First-principles data

## Cr on S's site in free-standing monolayer 2H-WS2
HSE06 results
remark: a hybrid suits the metal reservoir poorly; not checked against measurements
formation energy when neutral (from bcc Cr and α-S): 3.67 eV